Simulation summary

At the r²SCAN level, the MnCo$_2$ (001) surface [No. 63] (d$_{slab}$ = 5.8 Å) shows a magnetization M of 2.37 μB/atom.